We ran r2SCAN on a Zn atom (bonded to 4 O; 3.41 Å from the defect) at interstitial H (charge +1; as a hydroxyl; nearest metals Ga at 2.4 Å, Zn at 2.5 Å, Zn at 2.6 Å, In at 2.9 Å and Zn at 2.9 Å) in a-InGaZnO4 (cooling rate 270 K/ps) (remark: such values missed their lab check; a learned potential made the glass; includes a lasting rearrangement of the glass) and found that its quadrupole coupling C_Q of ⁶⁷Zn is -14.1 MHz and its field-gradient asymmetry η is 0.78.